Simulation summary

Within DFT (PBEsol), Ge<sub>4</sub>Si<sub>3</sub> (R3m) (biaxially strained by -3.6% in the (0001) plane) is found to have a lattice constant a of 3.789 Å, a lattice constant c of 68.48 Å, a density of 4.385 g/cm³, a mean distance to the nearest neighbour of 2.353 Å, a shortest distance from Ge to its first shell of neighbours of 2.347 Å and a longest distance from Ge to its first shell of neighbours of 2.438 Å.

cubic ZnSe (biaxially strained by +2% in the (001) plane) was studied in PET-OMat-S+D3(BJ) (machine-learned potential), where its energy relative to the unstrained cell equals 4.007 meV/atom and its mean in-plane stress, positive in tension equals 1.382 GPa.

Within MACE-MPA-0+D3(BJ) (machine-learned potential), HfZrTi<sub>2</sub>O<sub>8</sub> (Pmm2) (+1.2% [001] uniaxial strain) is found to have a volume of 13.1 Å³/atom.

Within DFT (PBEsol), VC (P-6m2) (+1% biaxial strain in the (0001) plane) (remark: without LO-TO splitting) is found to have a highest zone-center phonon of 521 cm-1.